Simulation summary

We ran PBEsol on V2Te3 (R-3) (-1% biaxial strain parallel to (0001)) and found that its net magnetization is 0.78 μ_B/atom.